First-principles data

We ran r2SCAN+rVV10 on a single Cr adatom at a B step (with a triangular microfacet) of Ir(111) (remark: this method missed its lab check on barriers; the search for paths was incomplete; a saddle lies slightly off the traced path) and found that its upper-terrace diffusion barrier (hopping) is 0.163 eV, its diffusion barrier for hopping along the lower step edge is 0.406 eV, its step-descent barrier by hopping, from the upper step edge is 0.424 eV, its Ehrlich-Schwoebel (ES) barrier, hopping mechanism, as descent saddle minus terrace saddle is 0.298 eV, its push-out barrier for step descent, from the upper edge is 0.938 eV and its saddle-point energy for step descent by exchange relative to the terrace-diffusion saddle point is 0.812 eV.
When a single Sb adatom at a close-packed step of Pt(100) is calculated with r2SCAN+rVV10 (remark: this method missed its lab check on barriers; the program warned about an electronic state), the upper-terrace diffusion barrier (hopping) is 1.210 eV, the diffusion barrier for hopping along the lower step edge is 0.659 eV, the step-descent barrier by hopping, from the upper step edge is 1.268 eV, the Ehrlich-Schwoebel (ES) barrier, hopping mechanism, as descent saddle minus terrace saddle is 0.186 eV, the push-out barrier for step descent, from the upper edge is 1.377 eV and the saddle-point energy for step descent by exchange relative to the terrace-diffusion saddle point is 0.296 eV.
We ran r2SCAN+rVV10 on a single Cu adatom at a B step (with a triangular microfacet) of Pd(111) (remark: this method missed its lab check on barriers; the slab's magnetism may be an artefact) and found that its upper-terrace diffusion barrier (hopping) is 0.116 eV, its diffusion barrier for hopping along the lower step edge is 0.376 eV, its step-descent barrier by hopping, from the upper step edge is 0.620 eV, its Ehrlich-Schwoebel (ES) barrier, hopping mechanism, as descent saddle minus terrace saddle is 0.554 eV, its push-out barrier for step descent, from the upper edge is 0.292 eV and its saddle-point energy for step descent by exchange relative to the terrace-diffusion saddle point is 0.226 eV.
We ran PBEsol on a single Nb adatom at a B step (with a triangular microfacet) of Ti(0001) (remark: the same calculation in r2SCAN+rVV10 missed its lab check on barriers; the adatom is metastable, as it's lower once it enters or rearranges the surface; the program warned about an electronic state) and found that its upper-terrace diffusion barrier (hopping) is 0.038 eV, its diffusion barrier for hopping along the lower step edge is 0.435 eV, its Ehrlich-Schwoebel (ES) barrier, hopping mechanism, as descent saddle minus terrace saddle is 1.294 eV and its saddle-point energy for step descent by exchange relative to the terrace-diffusion saddle point is 0.100 eV.